InAl2YO6 (space group No. 148) was studied in SevenNet-l3i5 (machine-learned potential), where its Voigt–Reuss–Hill shear modulus equals 63.70 GPa, its Hill-averaged Young's modulus equals 164.1 GPa, its elastic tensor component C11 equals 278.9 GPa, its elastic tensor component C12 equals 105.8 GPa, its elastic tensor component C13 equals 59.25 GPa and its elastic tensor component C33 equals 189.5 GPa.
Within DFT-PBEsol, Cu3Mg (space group No. 139) is found to have a ρph(300 K) in the ab plane of 3.348 μΩ·cm, a ρc (phonon-limited, 300 K) of 3.215 μΩ·cm, a dimensionless electron–phonon coupling λel-ph of 0.195 and a mean free path of electrons at 300 K of 23.20 nm.
Within DFT-PBEsol, MoFr2OBr5 (space group No. 107) is found to have a Debye temperature (elastic) of 105.3 K.
AgNi3Co2 (space group No. 123) was studied in DFT-r2SCAN, where its net magnetic moment μ equals 1.00 μ_B/atom.
RhPdYMg (space group No. 216) (lattice parameters set to MgYPdAg values) was studied in DFT-PBEsol, where its dimensionless electron–phonon coupling λel-ph equals 0.281 and its mean free path of electrons at 300 K equals 8.836 nm.
Within SevenNet-0 (machine-learned potential), In3GaAs2NSb (space group Cm) is found to have a highest Γ-point phonon frequency of the simulation cell of 426.2 1/cm.
Within DFT-r2SCAN, Ge5SnS4Se2 (space group No. 164) is found to have an average volume per atom of 21.3 Å³/atom.
Al4BAs3Sb2 (space group No. 160) was studied in LAK (remark: doubtful: it includes the strain energy of another functional's geometry), where its ΔEf equals -0.11 eV per atom.
Within SevenNet-0+D3(BJ) (machine-learned potential), HgCd2SeTe2 (space group No. 44) is found to have an average volume per atom of 32.9 Å³/atom.
MgGaInO4 (space group No. 160) was studied in evGW0@r2SCAN, where its calculated minimum direct band gap equals 4.095 eV.
Within DFT-r2SCAN, NbYO4 (space group No. 13) (uniaxially strained by +2.4% along [100]) (remark: without LO-TO splitting) is found to have a top zone-centre optical mode of 794 1/cm. Experiment gives unstrained NbYO4 (M fergusonite (monoclinic), C2/c) a highest zone-centre phonon of 815 cm⁻¹ (powder, Raman-active modes only, Raman spectroscopy).
Within DFT-r2SCAN, ScHf2B6 (space group P6/mmm) is found to have a ΔEf of -1.04 eV per atom.